formula, symmetry, system, method, remark, change of the net moment by a vacancy [μB]
CsSnSbTe3, P3m1, neutral Te vacancy, r²SCAN+rVV10, -, 0.00
Ag2 Be1 S4 Si1, I4̄, neutral silicon-site vacancy (V_Si), r2SCAN, -, 0.00
Bi2 Ca1 Rh1, Cmcm, neutral bismuth-site vacancy (V_Bi), r²SCAN+rVV10, -, 0.00
Bi1 O4 Ta1, P1̄, neutral oxygen-site vacancy (V_O), r2SCAN, -, 0.00
Ba1 In2 Te4, Cccm, neutral tellurium-site vacancy (V_Te), r²SCAN+rVV10, -, 0.00
Ge2 Li1 Te3, C2/m, neutral germanium-site vacancy (V_Ge), r²SCAN+rVV10, -, 0.00
Ag1 In1 O8 W2, P2/c, neutral oxygen-site vacancy (V_O), r2SCAN, -, 0.00
C1 Co1 Tb1, P4₂/mmc, neutral carbon-site vacancy (V_C), r2SCAN, 4f moments left out, 0.00